DFT-r2SCAN gives PoSnTh (I4/mmm) a net magnetic moment of 0.00 μB per atom.

DFT-r2SCAN predicts that CuZr15O32 (P1) has a net magnetic moment of 0.00 μB per atom.

r²SCANh gives Ag16Al8Ga7S32Sc (I-4) a net magnetic moment of 0.00 μB per atom.

r²SCAN+rVV10 gives Np3Te4 (I-43d) a net magnetic moment of 1.86 μB per atom.

r²SCAN+U predicts that Ca15CoCu16O32 (C2/m) has a net magnetic moment of 0.05 μB per atom.

DFT-r2SCAN predicts that In2N4SnZn (Pmn2_1) has a net magnetic moment of 0.00 μB per atom.

DFT-PBEsol gives Hf5N8Sc3 (R-3m) a net magnetic moment of 0.00 μB per atom.

DFT-r2SCAN gives Al7Cu24Mg (Imm2) a net magnetic moment of 0.00 μB per atom.

DFT-r2SCAN predicts that Ca3Ge4N3Ni4 (I4/mmm) has a net magnetic moment of 0.00 μB per atom.

r²SCAN+rVV10 gives MgTeY2 (Cmcm) a net magnetic moment of 0.00 μB per atom.

DFT-r2SCAN gives Ga2LaMg6 (P4/mmm) a net magnetic moment of 0.00 μB per atom.

DFT-r2SCAN predicts that Zr5Al4 (P63/mcm) has a net magnetic moment of 0.00 μB per atom.

DFT-r2SCAN gives Bi31O32RuSe16 (P4mm) a net magnetic moment of 0.00 μB per atom.

r²SCAN+U gives alpha-strontium manganese trioxide (P6_3/mmc) a net magnetic moment of 0.00 μB per atom.

DFT-r2SCAN gives Ge2LaTa2 (I4/mmm) a net magnetic moment of 0.00 μB per atom.

DFT-r2SCAN predicts that Ga4ScV2 (I4/mmm) has a net magnetic moment of 0.00 μB per atom.